Simulation summary

* A-site-ordered perovskite calcium copper ruthenate, neutral missing Ru atom (v(Ru)), Ru-rich: r²SCAN E_f 2.32 eV
* perovskite strontium hafnium sulfide [Pnma], neutral missing Sr atom (v(Sr)), Sr-rich: r²SCAN E_f 7.77 eV
* Ba3O12Ta4 [Im-3m], neutral missing Ba atom (v(Ba)), Ba-rich: r²SCAN E_f 2.75 eV
* TlYb [Pm-3m], neutral missing Tl atom (v(Tl)), Tl-rich: r²SCAN E_f 1.44 eV
* Ca4RuO6 [R-3c], neutral O vacancy, O-rich: r²SCAN E_f 4.86 eV
* cobalt pyroborate (Co2B2O5) [P-1], neutral missing O atom (v(O)), O-rich chemical potentials, position 2i, (x, y, z) = (0.06, 0.86, 0.3): r2SCAN+U E_f 6.01 eV
* MgS2Zn [P-4m2], neutral missing Zn atom (v(Zn)), Zn-rich: r²SCAN E_f 4.93 eV
* Al22Mg7O40 [Cm], neutral missing Mg atom (v(Mg)), Wyckoff position 2a at (0.41, 0, 0.21), Mg-rich limit: r²SCAN E_f 8.65 eV
* AsS2 [P21], neutral S vacancy, site 2a at 0.36 0.79 0.69, S-rich: r2SCAN+rVV10 E_f 0.19 eV
* chalcopyrite cadmium germanium diarsenide, neutral missing Cd atom (v(Cd)), Cd-rich: r2SCAN+rVV10 E_f 1.76 eV
* Ag4CdGe2S7 [Cc], neutral S vacancy, site 4a at 0.16 0.34 0.54, S-rich: r²SCAN E_f 1.27 eV
* nickel rhodite (NiRh2O4) [I41md], neutral missing O atom (v(O)), O-rich growth, Wyckoff site 8b at x = 0, y = 0.27, z = 0.86: r2SCAN+U (remark: Another defect let the crystal relax to a form that is 4 meV per atom lower, so the crystal is unstable at 0 K, and these numbers are for the undistorted form) E_f 3.18 eV
* Nd2BC [C2/m], neutral B vacancy, B-rich: r2SCAN+rVV10 E_f 1.70 eV
* monoclinic silver orthovanadate, neutral missing O atom (Va(O)), 8f site at (0.12, 0.27, 0.71), O-rich conditions: r²SCAN E_f 2.84 eV
* Ca2P2Se6 [P21/c], neutral missing Se atom (v(Se)), 4e site (0.27, 0.7, 0.95), under Se-rich conditions: r²SCAN E_f 1.11 eV
* cupric tungstate (CuWO4) [P-1], neutral missing W atom (v(W)), W-rich: r²SCAN E_f 12.18 eV
* ZnAl2Te4 [I-4], neutral Zn vacancy, Zn-rich: r2SCAN+rVV10 E_f 2.62 eV
* parkerite-type Bi2Rh3Se2, neutral missing Se atom (v(Se)), Se-rich: r²SCAN E_f 2.57 eV
* InLaOSe2 [Aem2], neutral missing O atom (v(O)), O-rich: r²SCAN E_f 4.88 eV
* Cu2O5Sr3 [Immm], neutral missing O atom (v(O)), under O-rich conditions, 4j site with fractional coordinates 0.5, 0, 0.1: r²SCAN E_f 2.70 eV
* orthorhombic perovskite neodymium gallium oxide, neutral missing Ga atom (v(Ga)), Ga-rich: r²SCAN E_f 9.33 eV
* Ba3BiP [Pnma], neutral missing P atom (v(P)), P-rich: r2SCAN+rVV10 E_f 3.19 eV
* Cd3S4Zn [P-43m], neutral missing Cd atom (v(Cd)), Cd-rich: r²SCAN E_f 4.08 eV
* AZTS (Ag2ZnSnS4) [I-42m], neutral missing S atom (v(S)), S-rich: r²SCAN E_f 1.54 eV